DFT results

formula & symmetry & case & functional & remark & surface formation energy [J/m^2] \\
\hline
(110)-oriented AgCu$_{5}$Zn$_{4}$ surface & P4/mmm, no. 123 & 8.3 Å thick layer & DFT-PBEsol & doubtful: the cells may differ in a second way, such as a distortion that only some of them made, so their differences needn't come from the stated change & 1.32 \\
(10$\bar{1}$0)-oriented AsCa surface & P$\bar{6}$2m, no. 189 & 11.3 Å thick layer & PET-OMat-S (machine-learned potential) & - & 0.81 \\
(10$\bar{1}$0)-oriented CTa$_{2}$ surface & P$\bar{3}$1m, no. 162 & 17.1 Å thick layer & DFT (LDA) & doubtful: it includes the strain energy of another functional's geometry & 3.91 \\
CsK4H5 & C2/m & (110) surface, 11.5 Å film & DFT-PBEsol & - & 0.31 \\
(100)-oriented CuSb$_{2}$Y surface & P4/nmm, no. 129 & 6.4 Å thick layer & DFT (r2SCAN) & - & 0.92 \\
(010)-oriented In$_{2}$Mg$_{5}$Sr surface & Immm, no. 71 & 4.3 Å thick layer & DFT-PBEsol & - & 0.72 \\
(010)-oriented PbS$_{2}$Sn surface & Pmmn, no. 59 & 11.7 Å thick layer & hybrid DFT (HSE06) & doubtful: it includes the strain energy of another functional's geometry & 0.01 \\
(10$\bar{1}$1)-oriented Pd$_{3}$Rh$_{2}$ surface & R$\bar{3}$m, no. 166 & 9.4 Å thick layer & DFT-PBEsol & - & 2.25 \\
(110)-oriented CuNi$_{3}$ surface & P4/mmm, no. 123 & 3.5 Å thick layer & MEAM (force field) & - & 1.75 \\
(100)-oriented Fe$_{2}$NaSb$_{2}$ surface & I4/mmm, no. 139 & 3.5 Å thick layer & SevenNet-l3i5 (machine-learned potential) & - & 0.71 \\
CrMoCN & P-3m1 & (11-20) surface, 4.1 Å film & DFT-PBEsol & - & 3.28 \\
(010)-oriented HfNZr$_{2}$ surface & Immm, no. 71 & 4.4 Å thick layer & hybrid DFT (HSE06) & doubtful: it includes the strain energy of another functional's geometry & 1.71 \\